{"formula": "C at the coincidence interface of Mo(110) with Ti-terminated TiN(111)", "case": "most stable interstitial site, one solute atom per 0.98 nm², matched at 14:13 surface cells, rotated by 0.8°, TiN strained by 0.2% and -2.7%", "xc": "DFT (r2SCAN)", "remark": "not checked against measurements; an idealized interface, with no sites tried inside the TiN", "segregation energy relative to an interstitial site in bulk Mo (negative = favorable segregation) [eV]": -2.32}
{"formula": "O at the bcc Mo Σ9 (221)[1-10] symmetric tilt GB", "case": "substituting for Mo 2.1 Å from the boundary plane, one solute atom per 0.89 nm²", "xc": "DFT (r2SCAN)", "remark": "this method missed its lab check", "segregation energy relative to an interstitial site in bulk Mo (negative = favorable segregation) [eV]": -2.25}